r2SCAN on HSE06 geometries predicts that the B_{Mg}-v_{Mg} complex in rock-salt MgO (charge 0, spin 1/2, about Cs symmetry, nucleus: Mg with 6 O at 2.03 to 2.14 Å, 2.14 Å from the atom with the most spin, mean of 2 alike, the lower in isotropic coupling's size of 2 such) (remark: HSE06, which gave the structure, may spread the hole too far) has a quadrupole coupling eQVzz/h of ²⁵Mg of -4.34 MHz and a net spin on the atom (in its Voronoi cell) of -0.004 electrons.